1. L21 AlFe2Cr: PBE density of states N(E) averaged over approximately EF ± 0.2 eV 0.931 states/eV per atom, mean Fermi velocity ⟨vF⟩ 1.267 10⁵ m/s, spin polarisation in the vicinity of the Fermi level 87.93 %, maximum atom-resolved spin moment 0.989 μ_B